Simulation summary

crystal; symmetry; method; remark; energy of mixing from In3Al3As2Sb4 and In3Al3P2Sb4 in the Cm structure [meV/atom]
In3Al3AsPSb4; #8; GGA-PBEsol; doubtful: it includes the strain energy of another functional's geometry; 0.195